Computed values

N_O accompanied by added H near the interface of an a-SiO$_{2}$ layer on a-InGaZnO$_{4}$ (model #2), d$_{int}$ = 1.5 Å (in a-InGaZnO$_{4}$, from interface #1) by r²SCAN (remark: one site in one model; the glass itself may hold the carrier; the passivant doesn't stay bonded at the defect; includes a wider rearrangement of the stack; an unsure charge correction; the same calculation in HSE06 missed its lab check) -> transition level above valence band of amorphous InGaZnO4 (+5/0) 0.68 eV